Computed values

formula, symmetry, system, functional, remark, formation energy E_f [eV]
rhombohedral CaAuBi, "R-3m, #166", "neutral Ca_Au defect, 24-atom cell, μi = μi(pure element)", PET-OMAD-S (machine-learned potential), -, 0.21
CdHg3ZnS5, Cm, "neutral S vacancy (site 3 of 5), 30-atom cell, from the pure elements", PET-MAD-S 1.6 (machine-learned potential), -, 1.28
trigonal Ga2Al4N3As3, "P3m1, #156", "neutral As_N defect (next to 4 Al), 36-atom cell, μi = μi(pure element)", DFT-r2SCAN, -, 0.90
tetragonal TaV2Mn3, "P4/mmm, #123", "neutral v_Mn defect (next to 6 Mn, 4 Ta and 4 V), 24-atom cell, μi = μi(pure element)", DFT-r2SCAN, -, 2.12
hexagonal KCdCO3F, "P-6c2, #188", "neutral V_Cd defect, 42-atom cell, μi = μi(pure element)", SevenNet-l3i5 (machine-learned potential), -, 4.28
orthorhombic MgTa2N4, "Cmcm, #63", "neutral H_i defect, 42-atom cell, μi = μi(pure element)", DFT-HSE06, doubtful: it includes the strain energy of another functional's geometry, 0.07
Ba2Se3, Cmc21, "neutral Se interstitial, 30-atom cell, Se-rich", r2SCAN+D3(BJ)+SOC, doubtful: it includes the strain energy of another functional's geometry, -0.20
monoclinic RbK3Au2Sb2, "Pm, #6", "neutral V_Rb defect, 32-atom cell, μi = μi(pure element)", PBEsol+D3(BJ), doubtful: it includes the strain energy of another functional's geometry, 2.35